Calculations on initially bare α-MoO3(010), after adsorbing 5.4 HCl per nm² (1.29 nm² cell) with r2SCAN+rVV10 (remark: a rebuilt layer, which a real surface needn't reach; from a provisional projection; the slab may be too thin) yield an average ICOHP per intact Mo–O backbond prior to modification, for raised surface Mo coordinated to 1 added Cl of -5.81 eV and a mean ICOHP of unbroken Mo–O backbonds after surface modification (lifted surface Mo bound to 1 added Cl) of -7.36 eV.
With r2SCAN+rVV10, we obtain for initially bare tetragonal SrTiO3(001), SrO-ended, after replacing 9.9 O per nm² by 2 F each (1.21 nm² cell) (remark: a rebuilt layer, which a real surface needn't reach; from a provisional projection) an initial-state average ICOHP of the back bonds to O left unbroken, for surface Sr that gains 1 added F neighbours of -0.55 eV and an avg. ICOHP (Sr–O back bonds, intact), after modification, surface Sr bound to 1 added F of -0.54 eV.
Calculations on anatase TiO$_{2}$(001) with 10.9 HBr per nm² adsorbed on the clean surface (1.28 nm² cell) with r2SCAN+rVV10 (remark: a lower structure may exist; a rebuilt layer, which a real surface needn't reach; from a provisional projection; the starting surface has a lower form) yield an initial-state average ICOHP of the back bonds to O left unbroken, for surface Ti that gains 1 added Br neighbours of -4.42 eV and an avg. ICOHP (Ti–O back bonds, intact), after modification, surface Ti bound to 1 added Br of -4.59 eV.
With r2SCAN+rVV10, we obtain for initially bare rutile GeO2(110), after replacing 8.4 O per nm² by S (1.07 nm² cell) (remark: a rebuilt layer, which a real surface needn't reach; from a provisional projection; sensitive to the slab's thickness) an initial-state average ICOHP of the back bonds to O left unbroken, for surface Ge that gains 1 added S neighbours of -5.81 eV and an avg. ICOHP (Ge–O back bonds, intact), after modification, surface Ge bound to 1 added S of -5.92 eV.